DFT results

We ran harmonic transition-state theory on r2SCAN+rVV10//rev-vdW-DF2 on the reaction MoOI2* → MoI2* + O* on Mo(321) (remark: the same calculation in rev-vdW-DF2 missed its lab check on barriers; the barrier may be far too high, as the path may not begin at the reactant's lowest pose) and found that its common logarithm of the rate constant of the back reaction in s⁻¹ per site, at 300 °C and unit coverages is 4.3.